Task: estimate the PBEsol result for a CuInP2S6-type monolayer of AgScP2Se6 (in a form with no polar shift, on the polar form's lattice) (remark: not checked against measurements; it has no polar well).
Answer: energy measured from the polar state 0.0 meV per 10-atom cell

Q: What does PBEsol give for a one-layer CuYP2S6 sheet adopting the CuInP2S6 structure (antipolar stripe order, every second row of cells reversed, lattice of the polar phase) (remark: not checked against measurements)?
A: The energy measured from the polar state is -48.4 meV per 10-atom cell.

Task: estimate the LDA result for a CuInP2S6-type monolayer of CuLaP2Se6 (in a form with no polar shift, on its own relaxed lattice) (remark: not checked against measurements).
Answer: energy measured from the polar state 136.56 meV per 10-atom cell

Task: estimate the LDA result for a one-layer CuInP2Se6 sheet adopting the CuInP2S6 structure (at +2% biaxial strain, in a form with the mobile ion in the middle plane, moved towards the other metal, on the polar form's lattice) (remark: not checked against measurements).
Answer: energy measured from the polar state 71.53 meV per 10-atom cell